Computed values

4H-carborundum, point defect Fe_{C}, 4H, Fe_C(k), q = +2, 2 unpaired spins, relaxed off-center, no phonon–carrier scattering, orientational average by PBEsol (partly with r2SCAN force constants) + T-matrix and Boltzmann transport (remark: the same calculation in r2SCAN missed its lab check on dopants that give free carriers; the defect's scattering is probably a little low; leaves out scattering by the defect's spin or reorientation; may not be converged in the phonon mesh; from a small supercell, whose images affect the defect strongly; rough, as it relaxed to another structure than r2SCAN's; that move may be an artifact of one k-point; sensitive to a small gap between the defect's levels) -> critical defect density nc for a 10% loss of lattice thermal conductivity (LTC) at 300 K 1.3e+18 cm⁻³, critical defect density nc for a 50% loss of lattice thermal conductivity (LTC) at 300 K 2.1e+19 cm⁻³